Computed values

Ca2AlNbO6 (No. 146) was studied in HSE06, where its theoretical band gap equals 5.43 eV.
Within r2SCAN, the V2GeSiAs2 (001) surface (No. 115) is found to have a surface energy of 1.08 J/m².
The (010) surface of Ba3Hg(PF6)8 (Amm2) was studied in r2SCAN, where its surface energy equals 0.27 J/m².
Within r2SCAN, a He_i center in Ba2Pa2O7 (No. 227) is found to have a binding energy of one added He atom of -0.61 eV, a volume that one added He atom takes up of 2.0 Å³ and a change of the cell's net moment with one He atom added of 0.00 μB.
Ca7Ta16PoO48 (No. 42) was studied in HSEsol, where its theoretical band gap equals 1.55 eV.
the Ti3Cu2C2 (0001) surface (No. 166) (slab: large) was studied in r2SCAN, where its adsorption energy of H by r2SCAN equals -0.28 eV.
Within HSEsol, chalcopyrite ZnSiAs2 (I-42d) is found to have a theoretical band gap of 1.66 eV. When ZnSiAs2 (I-42d) is measured, the band gap is 1.7 eV (chalcopyrite, 298 K).
Within r2SCAN, RbHfO3 (Pm-3m) is found to have a volume of 14.8 Å³ per atom.
Within HSEsol, Ag3Mg8InGa4Se16 (No. 115) is found to have a volume of 25.8 Å³ per atom.
the HfZrRu4Si2 (112) surface (No. 123) was studied in r2SCAN, where its work function equals 4.10 eV.
Within r2SCAN, stillwellite-type BaBAsO5 is found to have a bulk modulus of 84 GPa.
Within r2SCAN, a V_Si (q = 0) center in ordered Ge0.125Si0.875C (No. 156) is found to have a change of the net moment by a vacancy of 0.00 μB.
Within r2SCAN, NbIrSi2 (No. 55) is found to have a bulk modulus of 230 GPa.
the BaSrIr (20-1) surface (No. 11) was studied in r2SCAN+rVV10, where its work function equals 2.59 eV.
Within r2SCAN, NiPt3 (R-3m) is found to have a largest atomic moment of 1.10 μB, a magnetisation of 0.00 T, a size of the spin polarisation at Fermi level of 0.00 % and a lead of parallel spins over the best other order of -10 meV per magnetic atom.
Rb4YSc3S8 (R-3m) was studied in r2SCAN, where its magnetic moment equals 0.00 μB per atom.